[DFT-PBEsol] SnAl2O5 (space group Cmcm, No. 63), -0.8% biaxial strain in the (001) plane: longest distance from Sn to its first shell of neighbours = 2.212 Å, strain normal to the (001) plane = 0.794 %
[DFT-r2SCAN] SnSiO4 (space group Pc, No. 7), +2% biaxial strain in the (001) plane: longest distance from Sn to its first shell of neighbours = 2.165 Å, strain normal to the (001) plane = -0.742 %
[DFT-PBEsol] Sn2Cu3Ni3 (space group Amm2, No. 38), +1.5% biaxial strain in the (001) plane: longest distance from Sn to its first shell of neighbours = 2.734 Å, strain normal to the (001) plane = -1.453 %
[DFT-PBEsol] ε-Ag3Sn (space group Pmmn): longest distance from Sn to its first shell of neighbours = 2.992 Å
[DFT-PBE] SnGeO4 (space group Pmn21), -0.8% biaxial strain in the (001) plane: longest distance from Sn to its first shell of neighbours = 2.105 Å, strain normal to the (001) plane = 0.936 %
[DFT-PBEsol] Sn3GeSi2N8 (space group Pm, No. 6), +1.5% biaxial strain in the (001) plane: longest distance from Sn to its first shell of neighbours = 2.084 Å, strain normal to the (001) plane = -1.237 %
[DFT-PBE] Sn4SSeTe2 (space group P2/m, No. 10), -1.5% biaxial strain in the (001) plane: longest distance from Sn to its first shell of neighbours = 3.181 Å, strain normal to the (001) plane = 1.548 %
[DFT-PBE] Zr2SnBaO6 (space group Pmm2, No. 25), -3.6% biaxial strain in the (010) plane: longest distance from Sn to its first shell of neighbours = 2.369 Å, strain normal to the (010) plane = 2.894 %